Within GGA-PBEsol, L21 AlCu2Zn (Fm-3m, no. 225) is found to have an atomic volume of 12.5 Å^3/atom. Within HSE06, monoclinic As2CsPb2Rb (C2/m, no. 12) is found to have an atomic volume of 36.6 Å^3/atom. orthorhombic Cd4MgSe2Te3 (Imm2, no. 44) was studied in GGA-PBEsol, where its atomic volume equals 31.5 Å^3/atom. tetragonal Au3Hf (I4/mmm, no. 139) was studied in r²SCAN, where its atomic volume equals 18.0 Å^3/atom. orthorhombic AuHf2W (Cmmm, no. 65) was studied in PET-MAD-S 1.6 (machine-learned potential), where its atomic volume equals 18.7 Å^3/atom. Within r²SCAN, orthorhombic GaIrS (Pmn21, no. 31) is found to have an atomic volume of 16.3 Å^3/atom. Within PET-OMAD-S (machine-learned potential), trigonal HgSe4Zn3 (P3m1, no. 156) is found to have an atomic volume of 23.9 Å^3/atom. rhombohedral CSi3 (R-3m, no. 166) was studied in GGA-PBEsol, where its atomic volume equals 14.2 Å^3/atom. CdRhPdZn (F-43m) was studied in r2SCAN+rVV10, where its atomic volume equals 14.9 Å^3/atom. monoclinic GePd5 (C2/m, no. 12) was studied in BEEF-vdW, where its atomic volume equals 15.7 Å^3/atom. monoclinic GeLa4PTe2 (P2/m, no. 10) was studied in r²SCAN, where its atomic volume equals 31.9 Å^3/atom. Within GGA-PBEsol, tetragonal CrV7 (I4/mmm, no. 139) (-1.5% biaxial strain in the (001) plane) is found to have an atomic volume of 12.5 Å^3/atom. tetragonal CdLaZn4 (P4/mmm, no. 123) was studied in OFR2, where its atomic volume equals 18.5 Å^3/atom. cubic CuGeRh2 (Fm-3m, no. 225) was studied in rev-vdW-DF2, where its atomic volume equals 13.5 Å^3/atom. orthorhombic Ag3Al2Cu2Pt (Fmmm, no. 69) was studied in HSE06, where its atomic volume equals 15.0 Å^3/atom. Within LDA, cubic CuF6Te (Fm-3m, no. 225) is found to have an atomic volume of 16.3 Å^3/atom.